DFT results

According to PBE0-D3(BJ)//ωB97X-D3(BJ), gaseous Ru(acac)⁻ (quintet, anion of: (acetylacetonato)ruthenium) (remark: the singlet is spin-contaminated, so the true gap may differ much) has a singlet–quintet electronic energy gap, E(singlet) − E(quintet) of 0.35 eV. At the PBE0-D3(BJ)//ωB97X-D3(BJ) level, gaseous ReO⁺ (quintet, cation of: rhenium monoxide) (remark: the singlet is spin-contaminated, so the true gap may differ much; a ground state's spin is unsure) shows a singlet–quintet electronic energy gap, E(singlet) − E(quintet) of 0.48 eV. At the ωB97M-V//ωB97X-D3(BJ) level, gaseous RuI3⁺ (quintet, cation of: ruthenium triiodide) (remark: the singlet is spin-contaminated, so the true gap may differ much; a ground state's spin is unsure) shows a singlet–quintet electronic energy gap, E(singlet) − E(quintet) of 0.20 eV. At the B2GP-PLYP-D3(BJ)//ωB97X-D3(BJ) level, gaseous Cr(CO)3 (name: tricarbonylchromium) (remark: a ground state's spin is unsure) shows a singlet–quintet electronic energy gap, E(singlet) − E(quintet) of -1.17 eV and an E(triplet) − E(quintet) of 0.35 eV. At the r2SCAN-D4//ωB97X-D3(BJ) level, gaseous Mo(PMe3)2 (name: bis(trimethylphosphine)molybdenum) (remark: the singlet is spin-contaminated, so the true gap may differ much) shows a singlet–quintet electronic energy gap, E(singlet) − E(quintet) of 0.26 eV. At the B2GP-PLYP-D3(BJ)//ωB97X-D3(BJ) level, gaseous CoS⁺ (quintet, cation of: cobalt monosulfide) (remark: the singlet is spin-contaminated, so the true gap may differ much) shows a singlet–quintet electronic energy gap, E(singlet) − E(quintet) of 0.65 eV. According to PBE0-D3(BJ)//ωB97X-D3(BJ), gaseous RuHF (name: fluorohydridoruthenium) (remark: the singlet is spin-contaminated, so the true gap may differ much; a ground state's spin is unsure) has a singlet–quintet electronic energy gap, E(singlet) − E(quintet) of 0.61 eV. According to ωB97M-V//ωB97X-D3(BJ), gaseous WClBr (name: bromochlorotungsten) (remark: the singlet is spin-contaminated, so the true gap may differ much; a ground state's spin is unsure) has a singlet–quintet electronic energy gap, E(singlet) − E(quintet) of 0.45 eV. At the B2GP-PLYP-D3(BJ)//ωB97X-D3(BJ) level, gaseous Ru(NMe2)⁺ (quintet, cation of: (dimethylamido)ruthenium) (remark: the singlet is spin-contaminated, so the true gap may differ much; a ground state's spin is unsure) shows a singlet–quintet electronic energy gap, E(singlet) − E(quintet) of -0.01 eV. At the B2GP-PLYP-D3(BJ)//ωB97X-D3(BJ) level, gaseous Ru(OMe)2 (name: dimethoxoruthenium) (remark: the singlet is spin-contaminated, so the true gap may differ much) shows a singlet–quintet electronic energy gap, E(singlet) − E(quintet) of 0.56 eV. According to ωB97M-V//ωB97X-D3(BJ), gaseous RuOCl⁻ (quintet, anion of: chlorooxoruthenium) (remark: the singlet is spin-contaminated, so the true gap may differ much) has a singlet–quintet electronic energy gap, E(singlet) − E(quintet) of 0.33 eV. At the PBE0-D3(BJ)//ωB97X-D3(BJ) level, gaseous IrO⁺ (quintet, cation of: iridium monoxide) (remark: the singlet is spin-contaminated, so the true gap may differ much) shows a singlet–quintet electronic energy gap, E(singlet) − E(quintet) of 0.55 eV. According to ωB97M-V//ωB97X-D3(BJ), gaseous NbMe2⁻ (quintet, anion of: dimethylniobium) (remark: the singlet is spin-contaminated, so the true gap may differ much; a ground state's spin is unsure) has a singlet–quintet electronic energy gap, E(singlet) − E(quintet) of 0.35 eV. At the r2SCAN-D4//ωB97X-D3(BJ) level, gaseous RuH⁺ (quintet, cation of: ruthenium monohydride) (remark: the singlet is spin-contaminated, so the true gap may differ much; a ground state's spin is unsure) shows a singlet–quintet electronic energy gap, E(singlet) − E(quintet) of 0.47 eV. At the B2GP-PLYP-D3(BJ)//ωB97X-D3(BJ) level, gaseous RuF4 (name: ruthenium tetrafluoride) shows a singlet–quintet electronic energy gap, E(singlet) − E(quintet) of 0.68 eV and an E(triplet) − E(quintet) of 0.61 eV. According to ωB97M-V//ωB97X-D3(BJ), gaseous RuF2(OH)⁻ (quintet, anion of: difluoro(hydroxo)ruthenium) (remark: the singlet is spin-contaminated, so the true gap may differ much; a ground state's spin is unsure) has a singlet–quintet electronic energy gap, E(singlet) − E(quintet) of 0.44 eV. At the B2GP-PLYP-D3(BJ)//ωB97X-D3(BJ) level, gaseous RuF3(NH2) (name: amidotrifluororuthenium) (remark: a ground state's spin is unsure) shows a singlet–quintet electronic energy gap, E(singlet) − E(quintet) of 0.04 eV and an E(triplet) − E(quintet) of 0.31 eV. At the PBE0-D3(BJ)//ωB97X-D3(BJ) level, gaseous NbBr2⁻ (quintet, anion of: niobium dibromide) (remark: the singlet is spin-contaminated, so the true gap may differ much; a ground state's spin is unsure) shows a singlet–quintet electronic energy gap, E(singlet) − E(quintet) of 0.72 eV. At the B2GP-PLYP-D3(BJ)//ωB97X-D3(BJ) level, gaseous WCl2 (name: tungsten dichloride) (remark: the singlet is spin-contaminated, so the true gap may differ much; a ground state's spin is unsure) shows a singlet–quintet electronic energy gap, E(singlet) − E(quintet) of 0.42 eV. At the PBE0-D3(BJ)//ωB97X-D3(BJ) level, gaseous MoF3⁻ (quintet, anion of: molybdenum trifluoride) (remark: the singlet is spin-contaminated, so the true gap may differ much; a ground state's spin is unsure) shows a singlet–quintet electronic energy gap, E(singlet) − E(quintet) of 0.61 eV. At the ωB97M-V//ωB97X-D3(BJ) level, gaseous W(NO)⁺ (quintet, cation of: nitrosyltungsten) (remark: the singlet is spin-contaminated, so the true gap may differ much; a ground state's spin is unsure) shows a singlet–quintet electronic energy gap, E(singlet) − E(quintet) of 0.35 eV. According to r2SCAN-D4//ωB97X-D3(BJ), gaseous NiOF⁺ (quintet, cation of: fluorooxonickel) (remark: the singlet is spin-contaminated, so the true gap may differ much; a ground state's spin is unsure) has a singlet–quintet electronic energy gap, E(singlet) − E(quintet) of 0.29 eV. At the r2SCAN-D4//ωB97X-D3(BJ) level, gaseous Mo(EtCp)H2⁻ (quintet, anion of: (ethylcyclopentadienyl)dihydridomolybdenum) (remark: the singlet is spin-contaminated, so the true gap may differ much; a ground state's spin is unsure) shows a singlet–quintet electronic energy gap, E(singlet) − E(quintet) of 0.39 eV. At the B2GP-PLYP-D3(BJ)//ωB97X-D3(BJ) level, gaseous MoMe3⁻ (quintet, anion of: trimethylmolybdenum) (remark: the singlet is spin-contaminated, so the true gap may differ much; a ground state's spin is unsure) shows a singlet–quintet electronic energy gap, E(singlet) − E(quintet) of 0.45 eV. At the ωB97M-V//ωB97X-D3(BJ) level, gaseous Cr(PF3)3 (name: tris(trifluorophosphine)chromium) (remark: a ground state's spin is unsure) shows a singlet–quintet electronic energy gap, E(singlet) − E(quintet) of 0.14 eV. At the ωB97M-V//ωB97X-D3(BJ) level, gaseous RuCp⁻ (quintet, anion of: (cyclopentadienyl)ruthenium) (remark: the singlet is spin-contaminated, so the true gap may differ much; a ground state's spin is unsure) shows a singlet–quintet electronic energy gap, E(singlet) − E(quintet) of 0.31 eV. According to PBE0-D3(BJ)//ωB97X-D3(BJ), gaseous RuOI⁻ (quintet, anion of: iodooxoruthenium) (remark: the singlet is spin-contaminated, so the true gap may differ much) has a singlet–quintet electronic energy gap, E(singlet) − E(quintet) of 0.61 eV. At the PBE0-D3(BJ)//ωB97X-D3(BJ) level, gaseous RuH2F⁺ (quintet, rearranged, cation of: fluorodihydridoruthenium) (remark: the singlet is spin-contaminated, so the true gap may differ much) shows a singlet–quintet electronic energy gap, E(singlet) − E(quintet) of 0.63 eV. At the B2GP-PLYP-D3(BJ)//ωB97X-D3(BJ) level, gaseous IrBr2⁺ (quintet, cation of: iridium dibromide) (remark: the singlet is spin-contaminated, so the true gap may differ much; a ground state's spin is unsure) shows a singlet–quintet electronic energy gap, E(singlet) − E(quintet) of 0.21 eV. At the B2GP-PLYP-D3(BJ)//ωB97X-D3(BJ) level, gaseous MoCl2(CO) (name: carbonyldichloromolybdenum) (remark: the singlet is spin-contaminated, so the true gap may differ much; a ground state's spin is unsure) shows a singlet–quintet electronic energy gap, E(singlet) − E(quintet) of 0.15 eV. According to ωB97M-V//ωB97X-D3(BJ), gaseous Ru(dmae)⁻ (quintet, anion of: (2-dimethylaminoethoxo)ruthenium) (remark: the singlet is spin-contaminated, so the true gap may differ much) has a singlet–quintet electronic energy gap, E(singlet) − E(quintet) of 0.33 eV. According to r2SCAN-D4//ωB97X-D3(BJ), gaseous RuOBr⁻ (quintet, anion of: bromooxoruthenium) (remark: the singlet is spin-contaminated, so the true gap may differ much) has a singlet–quintet electronic energy gap, E(singlet) − E(quintet) of 0.49 eV.